high-temperature BaSiO3, -2.4% biaxial strain in the (001) plane by DFT-r2SCAN -> optical transition energy (median) 12.08 eV, energy difference ΔE with respect to the unstrained lattice 8.843 meV per atom, ⟨σ∥⟩ (tension positive) -3.479 GPa
YPt2P2 [P4/nmm] by DFT-r2SCAN -> ρ_calc 10.50 g/cm^3, avg. NN distance rNN 2.539 Å, cell parameter a 4.286 Å, unit cell dimension c 9.316 Å, first-shell ⟨d⟩ at the Pt site 2.426 Å
Cs2PdHgBr6 [I4/mmm], -3% uniaxial strain along [100] by GW (G0W0 from PBEsol) -> computed band-gap energy 2.21 eV
CoTeBr [#156] by rev-vdW-DF2 -> formation enthalpy -0.38 eV per atom
NiCuO2 [#12], spins up-up-down by DFT-PBEsol -> magnetic moment 0.08 μB/atom
Al2PtTi [#11] by DFT-r2SCAN -> DOS within ~0.2 eV of EF 0.478 states/eV per atom
ordered GeSe0.5Te0.5 [#31], +2.4% biaxial strain in the (010) plane, other dimensions held by B1WC -> computed smallest direct gap 1.265 eV
Zr2Hf2CN3 [#156], +3% biaxial strain in the (0001) plane, other dimensions held by MACE-MPA-0 (machine-learned potential) -> energy difference ΔE with respect to the unstrained lattice 40.98 meV per atom, ⟨σ∥⟩ (tension positive) 16.77 GPa